Calculated properties

compound & system & theory & remark & electron affinity (EA) [eV] \\
\hline
Sb2S3 & atomically thin sheet & LDA & - & 4.42 \\
CoCrS2Br2 & sheet, -2% uniaxial strain along a shortest lattice vector & HSE06 & - & 5.24 \\
ordered Hf0.8Zr0.2Se2 & atomically thin sheet, biaxial strain ε_∥ = +3% & PBEsol & - & 4.99 \\
YI3 & sheet, on the lattice of NpI3 & EV93 & - & 3.24 \\
ordered W0.5Mo0.5S1.5Se0.5 & atomically thin sheet, uniaxial ΔL/L_0 = +2% along the in-plane direction orthogonal to a shortest lattice vector & mTASK & doubtful & 4.09 \\
LaI3 & atomically thin sheet & r2SCAN & - & 3.67 \\
HfO2 & atomically thin sheet & optB88-vdW & - & 3.20 \\
ScSb3Se4Te2 & sheet, +1% uniaxial strain in its plane, at right angles to a shortest lattice vector & PBEsol & doubtful & 4.83 \\
Ge2Bi2S5 & sheet & HSE12s & - & 5.10 \\
AsTeCl & atomically thin sheet & r2SCAN & doubtful & 3.64 \\
ordered Hf0.25Zr0.25Ti0.5Se2 & atomically thin sheet, uniaxial ΔL/L_0 = +1% along the in-plane direction orthogonal to a shortest lattice vector & HSE06 & - & 5.17 \\
SnMoS4 & sheet, +3.2% biaxial strain in its plane & r2SCAN & - & 5.95 \\
CdBr2 & atomically thin sheet, uniaxial strain of +2% in the sheet plane, transverse to the shortest primitive vector, no Poisson relaxation & r2SCAN & - & 3.78 \\
ordered SnS0.5Se0.5 & atomically thin sheet, biaxial strain ε_∥ = +1.5% & WC & - & 3.47 \\
ordered SnSe0.75Te0.25 & atomically thin sheet & HSE12s & - & 3.24 \\
ordered GaTe0.25Se0.25S0.5 & atomically thin sheet, uniaxially strained by +1.5% along a shortest lattice vector, transverse dimensions unchanged & LDA & doubtful & 4.36 \\
GeBiSbTe4 & atomically thin sheet & HLE17 & doubtful & 5.97 \\
CdI2 & sheet & LDA & - & 4.04 \\
SnS2 & sheet, +2% biaxial strain in its plane & SCAN & - & 5.29 \\
As2Se3 & sheet & PBEsol & - & 4.42 \\
PuBr3 & atomically thin sheet & HSE06 & doubtful & 3.96 \\
WSSe & sheet & optB88-vdW & doubtful & 4.33 \\
ZrSe3 & sheet & PBEsol & - & 5.01 \\
SnS & atomically thin sheet, using the SnSe cell parameters & HSE06@PBE & - & 3.23 \\
PbFI & atomically thin sheet & HSE03 & - & 4.07 \\
SnSe & sheet & HSE06@PBE & - & 3.21 \\
ZrS2 & atomically thin sheet & r2SCAN & - & 5.23 \\
WMo2S6 & sheet, +3% biaxial strain in its plane & rev-vdW-DF2 & - & 4.82 \\
CdSnSeTe & atomically thin sheet, biaxial strain ε_∥ = +1% & MS2 & doubtful & 4.57 \\
ordered GeSe0.5Te0.5 & atomically thin sheet, biaxial strain ε_∥ = -0.75% & vdW-DF-cx & doubtful & 3.56 \\
GaB3N2P2 & atomically thin sheet & WC & - & 3.49 \\
USbAsO6 & sheet, +3% biaxial strain in its plane & HSE06 & doubtful & 3.35 \\